PBEsol ΔSCF on r2SCAN+rVV10 geometries predicts that a surface O atom (bonded to 3 La, and to Si of the adsorbate; 0.1 Å below the adsorbate-free surface's top heavy atom) beside reacted SiMe3Cl (split into C3H9Si (on O) and Cl (on La)) on (0001) face of hexagonal-phase La2O3 after hydroxylation, with OH at an areal density of 10.0 nm⁻² (surface coverage 0.83 nm⁻²) (remark: its lab check passed, but had no case like this; one of several forms of this termination; the surface is metastable, as it has a lower form; the substrate's O line converged slowly; other products may be lower; a little less sure, as it converged slowly) has an O 1s CLS relative to the substrate component of 1.52 eV.

r2SCAN on r2SCAN+rVV10 geometries predicts that a surface Co atom (bonded to 9 Co, and to Ge of the adsorbate; level with the adsorbate-free surface's top heavy atom) beside the adsorbed product of the step GeH4 → GeH3* + H* on bare (0001)-oriented cobalt surface (surface coverage 1.19 nm⁻²) (remark: the product may have lower forms) has a ground-state QTAIM charge of Co of 0.02 e, a final-state partial charge on Co from Bader analysis, including the charge of the core hole of -0.08 e, a local spin magnetic moment on Co in the ground state of 1.85 μ_B and a m_spin at the Co site (core hole present) of 0.50 μ_B.